monoclinic BrClFr3H (C2/m, no. 12)
functional: PET-MAD-S 1.6+D3(BJ) (machine-learned potential)
formation energy from the elements: -1.4 eV atom⁻¹

Zr6PtSi2 (P-62m)
functional: HSE06
formation energy from the elements: -0.8 eV atom⁻¹

TiB (Cmcm)
functional: RPA@r2SCAN
formation energy from the elements: -0.8 eV atom⁻¹
observed: TiB (orthorhombic, Pnma): formation enthalpy = -160.2 kJ/mol (298 K)

Al5P4As (Imm2)
functional: PET-OMat-S+D3(BJ) (machine-learned potential)
formation energy from the elements: -0.5 eV atom⁻¹

orthorhombic AuPtRhZr (Pmmm, no. 47)
functional: LDA
formation energy from the elements: -0.8 eV atom⁻¹

orthorhombic B4HfV (Pmmm, no. 47), 1 + 1 superlattice
functional: RPA@r2SCAN
formation energy from the elements: -0.8 eV atom⁻¹

monoclinic ordered SnPbSTe0.5Se0.5 (Pm, no. 6)
functional: LDA
formation energy from the elements: -0.4 eV atom⁻¹

tetragonal ordered PtIn0.5Ga0.5 (P4/mmm, no. 123)
functional: r2SCAN
formation energy from the elements: -0.5 eV atom⁻¹

BaLaAuTe3 (P21/m)
functional: r2SCAN
remark: doubtful: this method may have relaxed the cell to another structure than the given one
formation energy from the elements: -1.5 eV atom⁻¹

tetragonal AlAs4Ga2Tl (I-42m, no. 121)
functional: HSE06
formation energy from the elements: -0.4 eV atom⁻¹

orthorhombic Au2CuGe4La2Pt (C222, no. 21)
functional: PET-OMat-S (machine-learned potential)
formation energy from the elements: -0.7 eV atom⁻¹

trigonal ordered Si0.5Ge0.5 (P-3m1, no. 164)
functional: r2SCAN
formation energy from the elements: 0.0 eV atom⁻¹

CaCd2Ag2 (I4/mmm)
functional: MS2
remark: doubtful: it includes the strain energy of another functional's geometry
formation energy from the elements: -0.1 eV atom⁻¹

orthorhombic F7KLa2 (Cmmm, no. 65)
functional: PET-MAD-S 1.6 (machine-learned potential)
formation energy from the elements: -4.1 eV atom⁻¹

rhombohedral I6SrTh (R-3, no. 148)
functional: revTPSS
remark: doubtful: it includes the strain energy of another functional's geometry
formation energy from the elements: -1.5 eV atom⁻¹

monoclinic Ca3O4Ta (P2/c, no. 13)
functional: PBEsol
formation energy from the elements: -2.6 eV atom⁻¹

monoclinic ordered GaAlTe1.5Se1.5 (Cm, no. 8)
functional: vdW-DF3-opt2
formation energy from the elements: -0.5 eV atom⁻¹

rhombohedral AlGa2Sr4 (R-3m, no. 166)
functional: r2SCAN
formation energy from the elements: -0.3 eV atom⁻¹

cubic AlGeMo6 (Pm-3, no. 200)
functional: PET-OMAD-S (machine-learned potential)
formation energy from the elements: -0.2 eV atom⁻¹

monoclinic AsBr2SbSr4 (P2/m, no. 10)
functional: HSE06
formation energy from the elements: -1.7 eV atom⁻¹

orthorhombic SbSe2Y3 (Immm, no. 71)
functional: vdW-DF-cx
remark: doubtful: it includes the strain energy of another functional's geometry
formation energy from the elements: -1.6 eV atom⁻¹

tetragonal Cd2Ge2Sr (I4/mmm, no. 139)
functional: PBEsol+D3
remark: doubtful: it includes the strain energy of another functional's geometry
formation energy from the elements: -0.4 eV atom⁻¹

trigonal BaBi2Cu2La (P-3m1, no. 164)
functional: WC
remark: doubtful: it includes the strain energy of another functional's geometry
formation energy from the elements: -0.6 eV atom⁻¹

hexagonal CoNbSi (P-62m, no. 189)
functional: HSE06
remark: doubtful: it includes the strain energy of another functional's geometry
formation energy from the elements: -0.5 eV atom⁻¹

orthorhombic Cu3Pd (Cmcm, no. 63)
functional: r2SCAN
formation energy from the elements: -0.1 eV atom⁻¹

tetragonal Ni2PdPt (P4/mmm, no. 123)
functional: r2SCAN
formation energy from the elements: -0.1 eV atom⁻¹

trigonal AsCdCl6Tl (P312, no. 149)
functional: r2SCAN
formation energy from the elements: -1.1 eV atom⁻¹

monoclinic CoIrRu2Sc2 (C2/m, no. 12)
functional: PBEsol
formation energy from the elements: -0.5 eV atom⁻¹

hexagonal AuGaY (P6_3/mmc, no. 194)
functional: MACE-MPA-0 (machine-learned potential)
formation energy from the elements: -0.8 eV atom⁻¹

monoclinic MnNbTe4 (P2/m, no. 10)
functional: N12
remark: doubtful: it includes the strain energy of another functional's geometry
formation energy from the elements: -0.2 eV atom⁻¹

HgSnCl6 (R-3)
functional: AM05
remark: doubtful: it includes the strain energy of another functional's geometry
formation energy from the elements: -0.7 eV atom⁻¹

monoclinic AlIn2P3 (Cm, no. 8)
functional: r2SCAN
formation energy from the elements: -0.1 eV atom⁻¹